LuNbO4 (lutetium orthoniobate) [Cmc21, orthorhombic] by DFT-HSE06 → atomic volume 13.0 Å3/atom
Nb5Mo3 [P4/mmm, tetragonal], under 6 GPa pressure by DFT-PBEsol → atomic volume 16.2 Å3/atom
K5Li3O4 [P-43m, cubic] by DFT-HSE06 → atomic volume 17.9 Å3/atom
Cu2SbPS8 [C2, monoclinic] by r2SCAN+D4 → atomic volume 25.0 Å3/atom